Calculated properties

compound, method, remark, result
Immm V3B4(001) on Fm-3m CaF2(110), r2SCAN+rVV10, this method failed a lab check: work of separation, ideal work of separation 1.06 J m⁻²
stack of two InTe monolayers, r2SCAN+rVV10, this method failed a lab check: work of separation, W_sep 0.230 J m⁻²
P-3m1 MgBr2(0001) on I-42d CuInS2(101), r2SCAN+rVV10, -, ideal work of separation 0.172 J m⁻²; shortest distance across the interface 3.41 Å; interface dipole -0.0882 eV
film of hexagonal Ta₂AlC(0001) on hexagonal Ta₄AlC₃(0001), r2SCAN+rVV10, -, ideal work of separation 6.44 J m⁻²; shortest distance across the interface 3.03 Å; CPD 0.148 eV